Formula	Symmetry	Method	Remark	Result
C14 Laves phase Re2Sc	-	r²SCAN	metallic, and in good metals electrons carry most of the heat	electronic heat conductivity λe at room temperature by the Wiedemann–Franz–Lorenz law 19 W m-1 K-1; K/G 3.05; longitudinal wave speed cL 5.05 km s⁻¹; transverse elastic wave velocity vt 2.41 km s⁻¹; mean sound speed 2.71 km s⁻¹; Debye temperature θD 313 K; κph,min 0.83 W m-1 K-1
cubic Al2Rh6B	Fm-3m	r²SCAN	-	mean net atomic charge of Rh from Bader analysis -0.67 e; mean net atomic charge of Al from Bader analysis 1.86 e; mean net atomic charge of B from Bader analysis 0.29 e
triclinic C15H18ClNO2	P-1	r²SCAN+rVV10	-	E_f -0.2 eV/atom
Cd2PdNpO6	C2/m	r²SCAN shifted to the HSE06 gap	-	theoretical offset of the absorption onset above the band gap 0.48 eV; direct-transition absorption onset at α = 10 × 10⁴ cm⁻¹ 3.27 eV; α_dir(589 nm) 0.00 per μm; photovoltaic efficiency limit of a 0.5 μm film from direct optical transitions 6.9 %